crystal	case	method	remark	F 1s binding energy (referenced to the vacuum level of the adsorbate-free surface, calibrated to one measured line) [eV]
bare monoclinic HfO2(-111)	F atom (bonded to Hf of the surface) of reacted SF4 (split into F3S (on Hf and O) and F (on Hf)), coverage 0.76 per nm²	r2SCAN ΔSCF on r2SCAN+rVV10 geometries	its lab check passed, but had no case like this; other products may be lower	689.34